DFT results

Compound	Symmetry	System	Functional	Remark	Substitutional energy [eV]
NbSiAs	P4/nmm, tetragonal	niobium-site zirconium (ZrNb), 1 in 8	GGA-PBEsol	-	-0.5
Pt4GeSi3	Pm	Sb substituting for Si (site 2 of 3), 1 in 12	GGA-PBE	doubtful: it includes the strain energy of another functional's geometry	1.4
alpha-gallium(III) fluoride	-	gallium-site silicon (SiGa), 1 in 8	GGA-PBE	-	-0.2
RhCo	P-6m2, hexagonal	cobalt-site iron (FeCo), 1 in 18	r²SCAN	doubtful: it includes the strain energy of another functional's geometry	-0.1
InBSb2	P-4m2, tetragonal	indium-site germanium (GeIn), 1 in 8	r²SCAN	-	0.7
WMoSe2Te2	P-6m2, hexagonal	tungsten-site niobium (NbW), 1 in 4	PET-OMAD-S (machine-learned potential)	doubtful: it includes the strain energy of another functional's geometry	-1.5
InGaNSb	R3m, rhombohedral	gallium-site cobalt (CoGa), 1 in 7	MACE-MPA-0 (machine-learned potential)	-	0.4
LaIrP	I41md	As substituting for P, 1 in 10	GGA-PBEsol	-	0.5
Ru5Rh2	C2/m, monoclinic	rhodium-site gold (AuRh), 1 in 10	r²SCAN	-	0.7
MnNiF4	Cmmm, orthorhombic	nickel-site copper (CuNi), 1 in 4	r²SCAN	doubtful: it includes the strain energy of another functional's geometry	1.3
Hf2TaWC3	R3m, rhombohedral	tantalum-site niobium (NbTa), 1 in 4	r²SCAN	doubtful: it includes the strain energy of another functional's geometry	0.3
ZrSiC2	R3m	Al substituting for Si, 1 in 7	GGA-PBE	doubtful: it includes the strain energy of another functional's geometry	0.7